Simulation summary

Crystal	Space group	Case	Method	Remark	Result	measured
InSb(0 1 0) surface	Pmmn, No. 59	6.1 Å thin film	r2SCAN+D3(BJ)	-	work function Φ 5.03 eV	InSb (zinc blende, F-43m): work function 4.77 eV
ordered SnSe0.25S1.75	P3m1, No. 156	-	PBE+D3	-	hole effective mass (harmonic mean over directions) 0.749 m_e; G_VRH 20.97 GPa; Hill Young's modulus E_H 51.88 GPa; elastic stiffness c11 118.3 GPa; elastic stiffness c12 30.02 GPa	-
ordered ScAs0.5P0.5	P4/mmm, No. 123	-	r2SCAN	-	volume 19.7 Å³ per atom	-
InGa3Se3S	P3m1, No. 156	cadmium substitutional on indium (CdIn), at a (0001) biaxial strain of +2% (ordered structure's axes), site fraction 1/4	r2SCAN+rVV10	doubtful: it includes the strain energy of another functional's geometry	substitutional energy 1.10 eV	-
xenotime YPO4	I41/amd, No. 141	-	SevenNet-l3i5 (machine-learned potential)	-	G_VRH 57.31 GPa; Hill Young's modulus E_H 150.5 GPa; elastic stiffness c11 238.6 GPa; elastic stiffness c12 31.11 GPa; elastic stiffness c13 93.08 GPa; elastic stiffness c33 340.4 GPa	-
Rb2ClF	P4/mmm, No. 123	-	LAK	-	calculated band gap 5.27 eV	-
villiaumite (NaF)	-	potassium substitutional on sodium (KNa), sublattice concentration 1/16	PBEsol	-	substitutional energy 0.33 eV	-
GeSi2O6	C2, No. 5	neutral vacancy on the germanium sublattice (VGe), 36-atom host supercell	PBE	-	calculated largest spacing between adjacent energy levels near the Fermi level 3.409 eV; calculated energy separation between the highest filled and lowest empty states 0.330 eV	-